With optB88-vdW, we obtain for FeTi2Ga2 [P4/mbm] a mean density of states in a window of roughly ±0.2 eV centred on EF of 0.666 states/eV per atom, a spin polarization near the Fermi level of 3.56 % and a largest atomic spin magnetic moment of 1.654 μB.
With HSE06, we obtain for ScPd6Sn2 [P-62m] a mean density of states in a window of roughly ±0.2 eV centred on EF of 0.188 states/eV per atom.